Calculated properties

Within r2SCAN meta-GGA, the interface between RhIn and GaN(000-1) is found to have an interface energy of 1.55 J/m². an Er2O2Se(0001) [P-3m1]/CaF2(111) [Fm-3m] heterostructure was studied in r²SCAN+rVV10 with HSE06 band edges (remark: 4f levels left out), where its valence offset (film less substrate) equals 5.03 eV and its conduction offset (film less substrate) equals -1.49 eV. the interface between NiZn and AlN(0001) was studied in r2SCAN meta-GGA, where its interface energy equals 2.02 J/m². Within r²SCAN with HSE06 band edges, the interface between La2Sn5 and 3C-SiC(100) (remark: this method failed its lab check) is found to have an electron barrier of 0.39 eV and a hole barrier of 1.83 eV.